When Ti₄CN₃ in Pm3̄m is calculated with DFT-r2SCAN, the magnetic moment per atom is 0.00 Bohr magnetons per atom.
When Sc₅As₄Te in Immm is calculated with DFT-r2SCAN, the magnetic moment per atom is 0.00 Bohr magnetons per atom.